DFT results

r²SCAN+rVV10 predicts that a top Co atom (originally bonded to 5 Cl) carrying 1 H (the surface has 1 Cl fewer) on (10-14) surface of CoCl2 (1.49 nm² supercell) (remark: another spin state is close in energy) has a Bader charge of the Co atom of 1.15 e, an outward displacement of the Co atom of -0.40 Å, a length of the Co atom's shortest bond to the surface of 2.34 Å and a number of the Co atom's remaining bonds to the surface of 4.